amorphous Ga0.08As0.4Se0.52 was studied in DFT (r2SCAN) (remark: a learned potential made the glass), where its total dielectric constant (electronic + ionic) equals 11.7. Within r2SCAN with HSE06's shift, amorphous Ga0.15Ge0.46Te0.39 (remark: a learned potential made the glass; this method failed a lab check: Tauc gap, between like materials) is found to have a calculated Tauc optical gap of 0.586 eV. amorphous B0.42Al0.28Ge0.22P0.08O1.69 was studied in DFT (r2SCAN) (remark: a learned potential made the glass), where its total dielectric constant (electronic + ionic) equals 5.40. amorphous Hf0.58La0.25Nb0.17O1.96 was studied in DFT (r2SCAN) (remark: a learned potential made the glass), where its total dielectric constant (electronic + ionic) equals 20.9. Within r2SCAN+rVV10, amorphous Sn76Si24 oxide (remark: a learned potential made the glass) is found to have a mass density ρm of 5.426 g/cm3, a Young's modulus of elasticity of 102 GPa, an average coordination number of the cations of 5.36, an average bond length of 1.988 Å and a ΔEf of -1.97 eV atom⁻¹. amorphous Zn80W14In6 oxide was studied in r2SCAN with HSE06's shift (remark: a learned potential made the glass), where its n(633 nm) equals 2.063. amorphous Si0.63Al0.37O1.815 was studied in DFT (r2SCAN) (remark: a learned potential made the glass), where its formation energy E_f equals -2.969 eV atom⁻¹. amorphous Zn0.69Mg0.25Sn0.06O1.06 was studied in r2SCAN+rVV10 (remark: a learned potential made the glass), where its mass density ρm equals 5.043 g/cm3, its Young's modulus of elasticity equals 106 GPa, its average coordination number of the cations equals 4.30, its average bond length equals 1.992 Å and its ΔEf equals -1.87 eV atom⁻¹.